DFT results

Q: What does PBEsol give for neutral Sn on the Ag site (12-fold site) in Ag5 In1 Sn1 (P4/mmm, No. 123) (28-atom cell, from the pure elements) (remark: doubtful)?
A: The formation energy E_f is 0.46 eV.

Task: estimate the r2SCAN result for a neutral Zr self-interstitial in Ir3 Pt1 Si4 Zr2 (P-4m2, No. 115) (30-atom cell, from the pure elements).
Answer: formation energy E_f 4.59 eV

Q: What does MACE-MPA-0 (machine-learned potential) give for a neutral Cu-on-S antisite (4-fold site) in Mn3CuSn2S8 (R3m) (28-atom cell, from the pure elements) (remark: doubtful: it relaxed to a cell whose proportions differ from the given one's by over 8%)?
A: The formation energy E_f is 2.54 eV.

Task: estimate the SCAN+rVV10 result for a neutral missing Te atom (site 4 of 5) in Ge2 S3 Sb4 Te5 (Cm, No. 8) (42-atom cell, from the pure elements) (remark: doubtful: it includes the strain energy of another functional's geometry).
Answer: formation energy E_f 1.43 eV

Task: estimate the LDA result for a neutral missing As atom in As2 Ca1 Co2 (I4/mmm, No. 139) (25-atom cell, from the pure elements) (remark: doubtful: it includes the strain energy of another functional's geometry).
Answer: formation energy E_f 3.75 eV

Task: estimate the r2SCAN+rVV10 result for a neutral Al vacancy (site 1 of 7) in Co3Ni4Al7 (Pm) (28-atom cell, from the pure elements).
Answer: formation energy E_f 3.09 eV

Task: estimate the r2SCAN+D3(BJ)-ATM result for a neutral Mg vacancy (8-fold site) in Mg3Pd4Sb (R-3m) (32-atom cell, from the pure elements).
Answer: formation energy E_f 2.58 eV

Task: estimate the WC result for a neutral F interstitial in Cd2ZnS2Se (P3m1) (24-atom cell, from the pure elements) (remark: doubtful: it includes the strain energy of another functional's geometry).
Answer: formation energy E_f -1.76 eV

Q: What does SevenNet-l3i5 (machine-learned potential) give for a neutral missing Ti atom in Co2 Se3 Ti1 (P2_1/m, No. 11) (24-atom cell, from the pure elements) (remark: doubtful: it includes the strain energy of another functional's geometry)?
A: The formation energy E_f is 3.16 eV.

Q: What does PBEsol give for a neutral Ag self-interstitial in Ag2 Au3 (P4/m, No. 83) (30-atom cell, Au-rich)?
A: The formation energy E_f is 4.01 eV.

Task: estimate the HSE06 result for a neutral missing Pd atom in In1 Pd1 Zr6 (Pm-3, No. 200) (32-atom cell, from the pure elements) (remark: doubtful: it includes the strain energy of another functional's geometry).
Answer: formation energy E_f 4.39 eV

Q: What does PBEsol give for neutral Ag on the Ga site (site 1 of 3) in Ag2 Ga7 Sr3 (C2/m, No. 12) (36-atom cell, from the pure elements)?
A: The formation energy E_f is 0.37 eV.

Task: estimate the MS-PBEl result for a neutral missing Nb atom in Nb2 Pd1 S6 (C2/m, No. 12) (27-atom cell, from the pure elements) (remark: doubtful: it includes the strain energy of another functional's geometry).
Answer: formation energy E_f 6.32 eV

Task: estimate the MACE-MPA-0 (machine-learned potential) result for a neutral missing Se atom (site 1 of 3) in Cd5 S2 Se3 (Cm, No. 8) (30-atom cell, from the pure elements).
Answer: formation energy E_f 2.64 eV

Task: estimate the PBEsol result for neutral Ca on the Bi site in Bi3 Ca5 (P6_3/mcm, No. 193) (32-atom cell, Ca-rich).
Answer: formation energy E_f 1.18 eV

Task: estimate the PBEsol result for a neutral missing In atom in Ga3 In1 P3 Sb1 (Pmm2, No. 25) (32-atom cell, from the pure elements).
Answer: formation energy E_f 1.27 eV

Task: estimate the r2SCAN result for a neutral missing Nb atom in La1 Nb1 Si3 (P6_3/mmc, No. 194) (30-atom cell, from the pure elements).
Answer: formation energy E_f 3.25 eV

Q: What does r2SCAN give for neutral interstitial H in Cd1 Mg2 O4 Zn1 (Cm, No. 8) (32-atom cell, from the pure elements)?
A: The formation energy E_f is 1.19 eV.

Q: What does HSE06 give for a neutral missing Sn atom (site 2 of 2) in Mg1 O8 Sn3 Zn1 (Cm, No. 8) (26-atom cell, from the pure elements) (remark: doubtful: it includes the strain energy of another functional's geometry)?
A: The formation energy E_f is 11.30 eV.

Q: What does revTPSS give for a neutral S self-interstitial in Hg1 S2 Se1 Zn2 (R3m, No. 160) (24-atom cell, from the pure elements) (remark: doubtful: it includes the strain energy of another functional's geometry)?
A: The formation energy E_f is 2.73 eV.

Q: What does PBEsol give for neutral interstitial N in Al3 Pt1 Ru2 (Cmmm, No. 65) (24-atom cell, from the pure elements)?
A: The formation energy E_f is 1.50 eV.

Task: estimate the HSE06 result for a neutral missing Sn atom in As4 Cd2 Ge1 Sn1 (I-42m, No. 121) (32-atom cell, from the pure elements) (remark: doubtful: it includes the strain energy of another functional's geometry).
Answer: formation energy E_f 3.72 eV

Q: What does LDA give for a neutral missing N atom (next to 3 Al) in Al3 As2 In3 N4 (Cm, No. 8) (36-atom cell, from the pure elements) (remark: doubtful: it includes the strain energy of another functional's geometry)?
A: The formation energy E_f is 0.56 eV.

Q: What does r2SCAN give for a neutral missing Ti atom (site 2 of 2) in Hf1 Nb1 O8 Ti2 (Pmm2, No. 25) (24-atom cell, from the pure elements)?
A: The formation energy E_f is 9.95 eV.